An As<sub>Ga</sub>-Sn<sub>Ga</sub> pair in ZB GaAs (charge 0, spin 1/2, about Cs symmetry, nucleus: As with 4 Ga at 2.44 to 2.45 Å, 5.56 Å from the atom with the most spin) was studied in HSE06 hybrid DFT (remark: the isotropic part lacks core polarization; in a test radical the isotropic part was over 25% off the all-electron value), where its principal HFCC A(⁷⁵As), smallest in magnitude equals 47.6 MHz, its arsenic-75 hyperfine tensor eigenvalue with the middle absolute value equals 48.7 MHz and its ⁷⁵As hyperfine principal component A<sub>zz</sub> (largest in magnitude) equals 60.8 MHz. Within HSE06 hybrid DFT, an As<sub>N</sub>-Zn<sub>Ga</sub> pair in wurtzite GaN (P6<sub>3</sub>mc, hexagonal) (charge 0, spin 1/2, about Cs symmetry, nucleus: As with 3 Ga at 2.28 to 2.29 Å and 1 Zn at 2.37 Å, part of the defect and with the most spin) (remark: the isotropic part lacks core polarization; in a test radical the isotropic part was over 25% off the all-electron value) is found to have a principal HFCC A(⁷⁵As), smallest in magnitude of -106 MHz, an arsenic-75 hyperfine tensor eigenvalue with the middle absolute value of -106 MHz and a ⁷⁵As hyperfine principal component A<sub>zz</sub> (largest in magnitude) of 479 MHz.